r²SCAN run on hexagonal HfB2 (hafnium diboride) (P6/mmm, No. 191), AlB2-type phase, stretched in the [10-10] direction under uniaxial stress conditions finished: minimum B–B distance at maximum stress among atoms that are neighbors in the unstrained crystal = 1.77 Å, d_max(B–B) at peak stress over the neighbour pairs of the undeformed lattice = 2.17 Å, minimum Hf–B distance at maximum stress among atoms that are neighbors in the unstrained crystal = 2.54 Å, largest separation of initially neighbouring hafnium and boron atoms at the highest stress reached = 2.57 Å